Q: What does DFT-PBEsol give for Ti4AlN3 MAX phase ((0001) plane strained biaxially by -1%)?
A: The lowest zone-center optical phonon frequency (negative if imaginary) is 69.49 cm⁻¹.